Calculated properties

HSE06 at r²SCAN's lattice run on c-indium sesquioxide, Si_In–V_In complex, charge state -2, C1 symmetry finished: mean distance from Si to 4 O neighbours (for the defect's Si) = 1.662 Å
r2SCAN run on monoclinic zirconium oxide (P21/c), Si_Zr–Sr_Zr complex, charge state -2, C1 symmetry (remark: the structure may be metastable in r2SCAN) finished: mean distance from Si to 4 O neighbours (for the defect's Si) = 1.643 Å, net spin moment = 0 μB